DFT results

- MgAuIn, slab model of the (110) surface, about 9 Å thick, with Ag for the outermost Au: vdW-DF3-opt1 density of states within about 0.2 eV of the Fermi energy 0.434 states/eV per atom
- V₃Mo₂Rh (P4/mmm, tetragonal): WC calculated electronic band gap 0.00 eV
- MgAg₂SiSSe₃(010) surface (Cm, monoclinic), 16.2 Å film: r2SCAN+SOC (remark: doubtful: it includes the strain energy of another functional's geometry) surface energy per unit area 0.45 J m-2
- Pt₄Pd₅Zn₄, slab model of the (110) surface, about 14 Å thick (on the ordered crystal's own axes): r²SCAN calculated electronic band gap 0.00 eV
- orthorhombic AgInSe₂(100) surface, 7.3 Å film: HSE calculated min. direct gap 1.965 eV; vs measured: bulk AgInSe2 (chalcopyrite, I-42d): band gap 1.24 eV (direct)
- W₂IrRh(100) surface (I4/mmm, tetragonal), 9.7 Å film: r2SCAN+D3(BJ) calculated electronic band gap 0.00 eV
- Rh₃Zn (P6₃/mmc, hexagonal): HSE density of states within about 0.4 eV of the Fermi energy 0.595 states/eV per atom
- ScVB₄(112̄0) surface (P6/mmm, hexagonal), 4.5 Å film: HSE calculated electronic band gap 0.00 eV
- In₂SnO₅(001) surface (Cmcm, orthorhombic), 10.5 Å film: HSE surface energy per unit area 1.12 J m-2
- MgSc2MoO6 (R3), neutral Mo vacancy, 40-atom cell, from the pure elements: HSE (remark: doubtful: it includes the strain energy of another functional's geometry) ΔEf 2.71 eV
- NbVSb₄ (Cm, monoclinic), point defect Ti_Nb, 1 in 6: r²SCAN density of states within about 0.4 eV of the Fermi energy 0.350 states/eV per atom
- In₃Ga₃Al₂N₈ (C222, orthorhombic), point defect B_Al, 1 in 4: r2SCAN+D3(BJ) calculated largest gap near EF 1.417 eV, calculated HOMO-LUMO gap 1.417 eV
- Hf2Mn3Fe (R-3m): r²SCAN (remark: doubtful: the average over energy may be far from the value at the Fermi level itself, and can even change the other way) density of states within about 0.4 eV of the Fermi energy 0.842 states/eV per atom
- Y₃CuAl₃Ge₂(101̄0) surface (P6̄2m, hexagonal), 18.1 Å film: r2SCAN-L work function 2.92 eV
- Ta₄WTe₁₀ (Cm, monoclinic), point defect Bi_Te (site 5 of 10), 1 in 30: rVV10 ΔE_sub 1.39 eV
- Y₅Sc₄In₄(101) surface (I4/m, tetragonal), 4.4 Å film: vdW-DF3-opt1 work function 2.90 eV